{"formula": "trigonal Sn4AuPd6Ag", "sg": "P-3m1, trigonal", "xc": "LDA", "remark": "doubtful: it includes the strain energy of another functional's geometry", "formation enthalpy [eV atom⁻¹]": -0.39}
{"formula": "monoclinic FeScBi2O6", "sg": "Cm, monoclinic", "xc": "revTPSS", "remark": "doubtful: it includes the strain energy of another functional's geometry", "formation enthalpy [eV atom⁻¹]": -1.77}
{"formula": "orthorhombic ordered In0.5Al0.5N", "sg": "Pmc21, orthorhombic", "xc": "GGA-PBEsol", "formation enthalpy [eV atom⁻¹]": -0.74}
{"formula": "rhombohedral NaSbTe2", "sg": "R-3m, rhombohedral", "xc": "GGA-PBE", "remark": "doubtful: it includes the strain energy of another functional's geometry", "formation enthalpy [eV atom⁻¹]": -0.44}
{"formula": "cubic ordered KTa0.5Nb0.5O3", "sg": "Fm-3m, cubic", "xc": "SevenNet-0 (machine-learned potential)", "formation enthalpy [eV atom⁻¹]": -2.58}
{"formula": "CsPbBrCl2", "sg": "P4/mmm", "xc": "GGA-PBEsol", "remark": "doubtful: it includes the strain energy of another functional's geometry", "formation enthalpy [eV atom⁻¹]": -1.48}
{"formula": "orthorhombic Al2Ni2CoTi", "sg": "Amm2, orthorhombic", "xc": "GGA-PBEsol", "remark": "doubtful: it includes the strain energy of another functional's geometry", "formation enthalpy [eV atom⁻¹]": -0.48}
{"formula": "tetragonal WPbO4", "xc": "r2SCAN+rVV10", "formation enthalpy [eV atom⁻¹]": -2.11, "experimental value": "formation enthalpy -1121.3 kJ/mol (tetragonal, 298 K)"}